First-principles data

Task: estimate the r2SCAN meta-GGA result for the 99Ru Mössbauer spectrum of CrMnRuSi (I-4m2).
Answer: Ru isomer shift δ (vs. Ru metal) -0.22 mm/s, eQV_zz(Ru) -0.19 mm/s, zz component of the Ru electric-field-gradient tensor in its principal axis system -2.45 ×10²¹ V/m² and η of the EFG at Ru 0.00